Calculated properties

Task: estimate the r2SCAN+rVV10 result for F-43m AlAs(110) on Cmcm BaCu4S3(011).
Answer: separation work 1.04 J/m2, shortest film–substrate distance 2.24 Å and interface dipole 0.295 eV